DFT results

HSE06 on r²SCAN geometries gives an O atom (bonded to 2 Ga and 1 Zn; 2.54 Å from the defect) at an O vacancy holding two H (charge 0; as two H on metals; the missing O was bonded to 3 Ga and 1 Zn; nearest metals Ga at 1.7 Å, Ga at 2.0 Å, Ga at 2.4 Å, Zn at 2.7 Å and Ga at 3.5 Å) in amorphous In-Ga-Zn-O (In:Ga:Zn = 1:4:1) (remark: such values missed their lab check; a learned potential made the glass) a NQCC C_Q for ¹⁷O of 5.88 MHz.